Task: estimate the r²SCAN+rVV10//rev-vdW-DF2 result for the elementary step Si3H8* → SiH3SiH2* + SiH3* over the Si termination of TaSi2(10-12) in the presence of preadsorbed fluorine (15.7 atoms/nm²) (1.53 nm² of surface per periodic cell) (remark: the same calculation in rev-vdW-DF2 missed its lab check on clean surfaces' barriers; the surface itself rearranges; the layer rearranges into a lower form than its reference; an adsorbed state may be short-lived; it may split as it lands; the layer has a lower arrangement that the search missed; counts from the reactant's rearranged layer; the search may have missed a lower arrangement of the layer; may include a further rebuilding of the surface; no saddle, and the path may rise further).
Answer: barrier along the proposed path, relative to the adsorbed reactant 2.90 eV

Task: estimate the LAK on r²SCAN geometries result for an H atom (of a hydroxyl; nearest O at 1.020 and 1.52 Å; its O has Zn at 2.05 Å (which has 4 O), In at 2.18 Å (6 O), In at 2.22 Å (5 O)) at interstitial H (charge +1; as a hydroxyl; nearest metals Zn at 2.2 Å, In at 2.5 Å, Zn at 2.5 Å, In at 2.5 Å and In at 2.6 Å) in amorphous In-Ga-Zn oxide (In:Ga:Zn = 5:1:6) (remark: such values missed their lab check, which had only other elements; a learned potential made the glass).
Answer: quadrupolar coupling C_Q(²H) 0.136 MHz and asymmetry η_Q of the quadrupole coupling tensor 0.08

Task: estimate the r²SCAN+rVV10 result for Zn/W-codoped Hf0.5Zr0.5O2 in the antipolar Pbca phase, 3.12 cation% Zn and 3.12 cation% W (zero pressure, one Hf15Zr15ZnWO64 SQS) (remark: not checked against measurements).
Answer: smallest pseudocubic lattice constant 5.004 Å, pseudocubic lattice parameter b_pc, with a_pc ≤ b_pc ≤ c_pc 5.061 Å and max(a_pc, b_pc, c_pc) 5.228 Å

Q: What does PBEsol ΔSCF on r²SCAN+rVV10 geometries give for a surface Si atom (bonded to 3 N, and to C of the adsorbate; 0.1 Å below the adsorbate-free surface's top heavy atom) beside the adsorbed product of the step AlMe2(OiPr) → AlMe(OiPr)* + Me* on bare β-Si3N4 (0001) surface (adsorbate coverage of 0.67 per nm²) (remark: its lab check passed, but had no case like this; the surface is metastable, as it has a lower form; the product may have lower forms)?
A: The binding energy E_b of the silicon 2p3/2 level with respect to the vacuum level of the surface without adsorbates (calibrated to one measured line) is 106.56 eV and the Si 2p3/2 core-level shift with respect to the substrate line is -0.16 eV.

Q: What does r²SCAN molecular dynamics give for one impact of a neutral 5 eV Cl atom on a-SiO2 (free OH areal density 1.4 nm⁻²) (incident along the normal, aimed at a point 0.1 Å from the highest Si atom, on a line that passes 1.28 Å from O at the top and 1.96 Å from H 0.1 Å above the top, slab at 0 K, depths below the host's highest atom, negative above it) (remark: the total energy wasn't well conserved; one trajectory, not a mean; a learned potential made the glass)?
A: The kinetic energy of the projectile at t = 118.3 fs is 0.39 eV, the kinetic energy of the projectile at t = 158.6 fs is 0.20 eV, the kinetic energy of the projectile at t = 239.6 fs is 0.34 eV, the kinetic energy of the projectile at t = 280.1 fs is 0.37 eV, the kinetic energy of the projectile at t = 320.6 fs is 0.30 eV and the kinetic energy of the projectile at t = 401.6 fs is 0.19 eV.

Task: estimate the ωB97X-D3(BJ) result for gaseous IrH(SiH2Cl)Cl(CO)3.
Answer: total dipole moment 4.25 D

Task: estimate the collision-limit rate theory on CCSD(T)//ωB97X-D3(BJ) result for the gas-phase protolysis RuClF(CO)3 + HF → RuF2(CO)3 + HCl (remark: the same calculation in ωB97M-V missed its lab check on rates; no saddle was found, and the real rate may be far lower).
Answer: upper-bound log₁₀[k_∞(100 °C)/(cm³ molec⁻¹ s⁻¹)] -17.6, upper-bound log₁₀[k_∞(200 °C)/(cm³ molec⁻¹ s⁻¹)] -15.9, upper-bound log₁₀[k_∞(300 °C)/(cm³ molec⁻¹ s⁻¹)] -14.7 and upper-bound log₁₀[k_∞(400 °C)/(cm³ molec⁻¹ s⁻¹)] -13.9

Q: What does ωB97X-D3(BJ) give for the RC for the gas-phase protolysis VOCl3 + HN(CH3)2 → VO(N(CH3)2)Cl2 + HCl (singlet spin state)?
A: The ΔS(298 K, 1 bar) relative to separated reactants is -171.9 J/(mol K) and the total Hirshfeld charge of the reactant 1 fragment is -0.28 e.

Task: estimate the HSE06 at r²SCAN's lattice result for a Si-on-C antisite defect neighboring a Si-on-C antisite defect in 4H-SiC (P63mc) (4H polytype, charge 0, Cs symmetry, local vibrational mode: the 2nd highest of 5, mainly a stretch of Si-Si, in a phonon gap) (remark: its lab check passed, but had no case like this).
Answer: ω_harm 681 cm-1

Q: What does DFT (r2SCAN) give for an O atom (bonded to 2 In, 1 Ga and 1 Zn at 1.86 to 2.48 Å) in a-In–Ga–Zn–O with cation ratio In:Ga:Zn = 3:1:1 (quenched sample no. 6, free of defects) (remark: such values missed their lab check; a learned potential made the glass)?
A: The ¹⁷O quadrupolar coupling constant C_Q is -3.24 MHz and the asymmetry η_Q of the quadrupole coupling tensor is 0.31.

Task: estimate the r²SCAN+rVV10//rev-vdW-DF2 result for the reaction NiCp2* → Ni(Cp)* + (Cp)* on Ni/Si-terminated NiSi(111) precovered with 3.9 I per nm² (1.54 nm² of surface per periodic cell) (remark: the same calculation in rev-vdW-DF2 missed its lab check on clean surfaces' barriers; the layer rearranges into a higher form than its reference, and a lower one may exist; DFT didn't follow the whole path; the clean surface's value is doubtful).
Answer: E_TS(covered) − E_TS(clean), both relative to the gas phase 0.36 eV

Q: What does PBE0-D3(BJ)//ωB97X-D3(BJ) give for the gas-phase dissociative ionization e⁻ + Co(vtms)(CO)(NO) → Co(vtms)(NO) + CO⁺ + 2 e⁻ (vtms: vinyltrimethylsilane) (remark: not checked against measurements)?
A: The E_th (thermochemical, 0 K) is 15.40 eV.

Task: estimate the hybrid DFT (HSE06) result for F on O's site next to Zn on Ga's site in beta-Ga2O3 (C2/m) (charge +1, spin 1/2, on the Ga site with 4 O at a mean 1.84 Å and the O site with 3 Ga at a mean 1.91 Å, about C1 symmetry, nucleus: Zn with 3 O at 1.86 to 1.96 Å and 1 F at 2.02 Å, part of the defect, 1.96 Å from the atom with the most spin).
Answer: site spin magnetisation (Voronoi-cell integration) 0.002 electrons, s-projected spin magnetization within the atom's PAW sphere -0.003 electrons, site-projected net spin of p character (PAW sphere) -0.005 electrons and d-orbital spin population in the atom's PAW sphere 0.009 electrons

Task: estimate the r²SCAN+rVV10 result for the etch step *RuO3 + *O → RuO4(g) (the Ru is an adatom, and takes O from the terrace) on Ru(10-10) bearing 1.1 terrace O per nm² (simulation cell with a 0.92 nm² cross-section parallel to the surface) (remark: r2SCAN+rVV10's magnetism here may be an artefact).
Answer: zero-point correction to the reaction energy to the separated products 0.03 eV

Q: What does r²SCAN+rVV10 give for a single Ta adatom on Mo(100) (remark: this method missed its lab check on metal adatoms; the slab's magnetism may be an artefact)?
A: The adatom adsorption energy, E_ads = E(slab+atom) − E(slab) − E(atom) is -7.972 eV.

Q: What does PBEsol on HSE06 geometries give for Ru on Ge's site in diamond-cubic Ge (Fd-3m) (at the measured lattice, charge -1, spin 1/2, about C3v symmetry) (remark: sensitive to the k-mesh)?
A: The total net spin on germanium atoms is 0.81 electrons and the total net spin on ruthenium atoms is 0.19 electrons.

Q: What does HISS give for near-interface Ga_Al in an a-Al2O3/a-InGa3Zn2O8 stack (5.1 Å into the amorphous Al2O3 from interface 1, at a site bonded to 6 O, Fermi level at the VBM of amorphous InGa3Zn2O8, against α-Ga and fcc Al) (remark: one site in one model; a hybrid's energy for a metal is a doubtful reference; not checked against measurements)?
A: The ΔH_f (q = +1) is 1.86 eV and the ΔH_f (q = 0) is 3.34 eV.

Task: estimate the RPBE//r²SCAN+rVV10 result for the reaction Al* + 3 F* + 2 NH3(g) → Al vacancy + AlF(NH2)2(g) + 2 HF(g) at a top Al atom (originally bonded to 3 O and 3 F) on fluorinated α-Al2O3 (0001) surface with an F coverage of 15.3 nm⁻² (simulation cell with a 1.37 nm² cross-section parallel to the surface) (remark: r2SCAN+rVV10 missed its lab check on which materials etch).
Answer: overall energy of reaction per atom etched 4.31 eV

Q: What does RPBE//r²SCAN+rVV10 give for the reaction B2H6 → H* + B2H5* (dissociative adsorption) on clean Ta(110) (cell cross-section 1.23 nm² parallel to the surface) (remark: not checked against measurements)?
A: The ΔE_rxn from the separated reactants to the product, at the most favourable site found is -1.45 eV.

Task: estimate the HSE06 on r²SCAN geometries result for an O atom (bonded to 3 In at 2.05 to 2.18 Å) in amorphous In-Ga oxide (In:Ga = 3:1) (defect-free, quenched sample 8) (remark: such values missed their lab check; a learned potential made the glass).
Answer: ¹⁷O quadrupolar coupling constant C_Q 5.72 MHz

Task: estimate the DFT (r2SCAN) result for P_Ta substitutional defect in amorphous Ta4N (site average) (remark: not checked against measurements; a learned potential made the glass; some hops differ from the host atom's; some hops don't start from their lowest state; sites were chosen for an easy hop of the host's atom).
Answer: dopant–vacancy pair binding energy, adjacent Ta vacancy, positive if attractive -0.51 eV

Task: estimate the PBEsol ΔSCF on HSE06 geometries result for an O atom (bonded to 1 Al at 1.75 Å and 2 Hf at 2.10 to 2.13 Å; at the interface) in a stack of orthorhombic HfO2(100) on amorphous Al2O3 (remark: atoms' shifts narrowly missed their lab check; one small model of the interface).
Answer: core-level O 1s binding-energy shift (relative to the mean line inside the atom's own layer) -0.80 eV, initial-state part of the O 1s shift (relative to the mean line inside the atom's own layer) -0.15 eV and final-state (screening) part of the O 1s shift (relative to the mean line inside the atom's own layer) -0.65 eV

Q: What does HSE06 on r²SCAN geometries give for an O atom (bonded to 4 In; 3.55 Å from the defect) at an O vacancy holding two H (charge 0; as two H on metals; the missing O was bonded to 2 In and 1 Ga; nearest metals In at 1.8 Å, In at 2.1 Å, Ga at 2.9 Å, In at 3.2 Å and In at 3.5 Å) in a-In–Ga–Zn–O with cation ratio In:Ga:Zn = 10:1:1 (remark: such values missed their lab check; a learned potential made the glass; the sign means little, as η is near 1)?
A: The ¹⁷O quadrupolar coupling constant C_Q is 1.40 MHz.

Task: estimate the r²SCAN ΔSCF result for an O atom (neighbours Zn at 1.96 Å (which has 4 O), In at 2.18 Å (5 O), In at 2.19 Å (6 O), In at 2.20 Å (5 O); 2.42 Å from the defect) at an O vacancy (charge +2; the missing O was bonded to 2 In and 2 Zn; nearest metals Zn at 2.1 Å, In at 2.4 Å, Zn at 2.5 Å, In at 2.7 Å and In at 3.2 Å) in amorphous In-Zn oxide (In:Zn = 2:1) (remark: not checked against measurements; a learned potential made the glass; without the cell's charged background, about 0.2 eV higher per unit of positive charge).
Answer: XPS chemical shift ΔE_b of the O 1s level relative to its mean in the defect-free film 0.17 eV

Task: estimate the r²SCAN ΔSCF on r²SCAN+rVV10 geometries result for a surface Hf atom (bonded to 3 O and 4 F, and to O of the adsorbate; 2.1 Å below the adsorbate-free surface's top heavy atom) beside intact adsorbed CF3COOH on fluorinated monoclinic HfO2(-111), with 18.3 F per nm² (coverage 0.76 per nm²) (remark: its lab check passed, but had no case like this; the surface is metastable, as it has a lower form; its calibration, in a metal, may not carry over; a bond of the surface opens; less sure for a transition metal in a compound).
Answer: binding energy E_b of the hafnium 4f7/2 level with respect to the vacuum level of the surface without adsorbates (calibrated to one measured line) 24.88 eV

Task: estimate the PBEsol + Landauer transport result for the fcc Cu Σ3(112)[1-10] symmetric tilt GB with B solute (interstitial impurity, 1.6 impurity atoms per nm²) (remark: the same calculation in r2SCAN missed its lab check on pure metals' clean boundaries; may not be converged).
Answer: solute-induced increase in specific grain boundary resistance 0.113 fΩ m², specific resistance (resistance × area) 0.217 fΩ m², mean reflection coefficient for electrons 19.6 % and Landauer conductance per unit area 0.9062 ×10¹⁵ S/m²

Q: What does PBEsol ΔSCF on HSE06 geometries give for a Si atom (bonded to 1 H at 1.49 Å, 1 O at 1.63 Å and 2 Si at 2.32 to 2.36 Å; bonded to the added H; 1.1 Å into the Si from the interface) at a regular Si-Si bond with added 2 H (charge 0; 1.0 Å into the Si from the interface) in a stack of (001)Si/Si4O5N2 structure (remark: atoms' shifts narrowly missed their lab check; one small model of the interface; a bond of the stack has broken; the frozen core made Si's shifts 12% too large in test molecules)?
A: The defect-induced shift in the Si 2p binding energy of the same atom is -0.04 eV, the Si 2p binding-energy shift excluding final-state screening, vs. the same atom with no defect is -0.29 eV and the screening part of the defect-induced Si 2p core-level shift (same atom, with vs. without the defect) is 0.25 eV.

Task: estimate the PBE0-D3(BJ)//ωB97X-D3(BJ) result for the gas-phase proton-transfer reaction Ta(CH3O)I4 + CH3OH → Ta(CH3O)2I3 + HI (remark: the same calculation in ωB97M-V missed its lab check on transition metals' reaction enthalpies).
Answer: ΔH_rxn at 298 K -42.1 kJ mol⁻¹

Task: estimate the DFT (r2SCAN) result for an In atom (bonded to 5 O; 3.37 Å from the defect) at an O vacancy (charge 0; the missing O was bonded to 1 In and 2 Zn; nearest metals Zn at 1.8 Å, In at 1.8 Å, Zn at 1.8 Å, In at 3.4 Å and In at 3.4 Å) in amorphous In-Ga-Zn oxide (In:Ga:Zn = 1:3:2) (remark: such values missed their lab check, which had only other elements; a learned potential made the glass).
Answer: indium-115 quadrupolar coupling C_Q -221 MHz and asymmetry η_Q of the quadrupole coupling tensor 0.62

Q: What does HSE06 on r²SCAN geometries give for an In atom (bonded to 6 O; to 5 O without the defect; 3.33 Å from the defect) at an O vacancy with one H 3.1 Å away (charge -1; as H on metal; the missing O was bonded to 1 Ga and 2 Zn; the metals nearest to the vacant site are Zn at 1.6 Å, Ga at 1.6 Å, Zn at 2.2 Å, Zn at 2.6 Å and In at 3.3 Å) in a-In–Ga–Zn–O with cation ratio In:Ga:Zn = 2:1:1 (remark: such values missed their lab check, which had only other elements; a learned potential made the glass; the structure isn't a minimum in HSE06; it may ionize in a larger cell; metals trap two of the electrons, and in HSE06 such forms are almost never as stable as charge +1; the sign means little, as η is near 1)?
A: The indium-115 quadrupolar coupling C_Q is -178 MHz.

Q: What does harmonic transition-state theory on optB88-vdW//rev-vdW-DF2 give for the reaction CH3CH2I* → CH2CH2I* + H* on Rh(111) precovered with 3.0 CH2CHCH2 per nm² (1.01 nm² cell) (remark: the same calculation in rev-vdW-DF2 missed its lab check on clean surfaces' barriers; the layer rearranges into a higher form than its reference, and a lower one may exist; an adsorbed state may be short-lived)?
A: The log10(k_rev/s⁻¹) at 300 °C, per site at unit coverages is 6.9.

Task: estimate the ωB97M-V/SMD//B3LYP-D4 with no outer waters result for [Pd(C3H3O4)(H2O)3]⁺ dissolved in water (square planar, singlet, ligand bound by 1 carboxyl O, protonated at carboxyl O; ligand, in any protonation state: malonate).
Answer: energy of the highest occupied molecular orbital -10.592 eV, LUMO energy level (E_LUMO, potentially a diffuse state) -0.805 eV, continuum-model energy of solvation -396.4 kJ mol⁻¹ and dipole moment about the center of mass 21.59 D